First-principles data

Calculations on a neutral Ga vacancy in ZrRuCoGa (F-43m) (32-atom cell, from the pure elements) with LDA (remark: doubtful: it includes the strain energy of another functional's geometry) yield a formation energy of 4.66 eV.
With HSE06, we obtain for a neutral vacancy on the Zn sublattice in zinc titanium nitride ZnTiN2 (I-42d) (40-atom supercell, referenced to the pure elements) (remark: doubtful: it includes the strain energy of another functional's geometry) a formation energy of 6.08 eV.
Calculations on a neutral Ti interstitial in RbTi5Se8 (C2/m) (28-atom cell, from the pure elements) with r2SCAN+SOC (remark: doubtful: it includes the strain energy of another functional's geometry) yield a formation energy of -0.06 eV.
With PET-OMAD-S (machine-learned potential), we obtain for a neutral vacancy on the Al sublattice (next to 2 N) in Ga3Al3NAs5 (Pm) (24-atom supercell, referenced to the pure elements) a formation energy of 2.81 eV.
Calculations on a neutral vacancy on the Se sublattice (site 2 of 6) in WMo3S2Se6 (Pm) (24-atom supercell, referenced to the pure elements) with r2SCAN+rVV10 yield a formation energy of 3.07 eV.
With r2SCAN+rVV10, we obtain for a neutral vacancy on the Ga sublattice in MnAu2Ga intermetallic (Fm-3m) (32-atom supercell, referenced to the pure elements) a formation energy of 0.84 eV.
With r2SCAN+D3(BJ)-ATM, we obtain for a neutral Sb interstitial in Y6Bi2Sb3Te (C2/m) (36-atom cell, from the pure elements) (remark: doubtful: it includes the strain energy of another functional's geometry) a formation energy of 3.48 eV.
Calculations on a neutral Au-on-Ag antisite (next to 9 Ag and 3 Au) in Au2Ag2In (R3m) (35-atom cell, from the pure elements) with PBEsol yield a formation energy of -0.08 eV.
With PET-OMat-S (machine-learned potential), we obtain for a neutral vacancy on the In sublattice (site 2 of 3) in In3Al2N3As2 (Cm) (30-atom supercell, referenced to the pure elements) a formation energy of 3.16 eV.
Calculations on the neutral W self-interstitial in TaW3S7Se (Cm) (24-atom supercell, referenced to the pure elements) with r2SCAN (remark: doubtful: it includes the strain energy of another functional's geometry) yield a formation energy of 1.72 eV.
Calculations on a neutral vacancy on the Pt sublattice (site 4 of 5) in NbMoPt14 intermetallic (P4/mmm) (32-atom supercell, referenced to the pure elements) with r2SCAN yield a formation energy of 1.18 eV.
Calculations on neutral interstitial H in Cs2PbCl2At2 (I4/mmm) (35-atom supercell, referenced to the pure elements) with r2SCAN yield a formation energy of 2.13 eV.
With LDA, we obtain for a neutral Pt vacancy (next to 3 Ge, 4 Pt and 2 Si) in Pt6Ge3Si (C2/m) (30-atom cell, from the pure elements) (remark: doubtful: it includes the strain energy of another functional's geometry) a formation energy of 1.25 eV.
Calculations on the neutral Tl self-interstitial in gadolinium thallium sulfide GdTlS2 (R-3m) (28-atom supercell, referenced to the pure elements) with MACE-MPA-0 (machine-learned potential) yield a formation energy of 1.79 eV.
Calculations on a neutral O interstitial in CaFeTeO6 (P312) (27-atom cell, from the pure elements) with PBEsol yield a formation energy of 3.00 eV.
With r2SCAN+rVV10, we obtain for a neutral vacancy on the Ti sublattice (site 1 of 2) in zirconium titanium vanadium nitride ZrTi2VN4 (F222) (32-atom supercell, referenced to the pure elements) (remark: doubtful: it includes the strain energy of another functional's geometry) a formation energy of 3.41 eV.